compound & space group & case & method & wavenumber of the lowest-lying optical phonon at the Brillouin zone centre (negative if imaginary) [cm^-1] \\
\hline
KTe (dipotassium ditelluride) & Pbam, #55 & (001) in-plane biaxial strain of -1.6% & DFT-PBEsol & 12.38 \\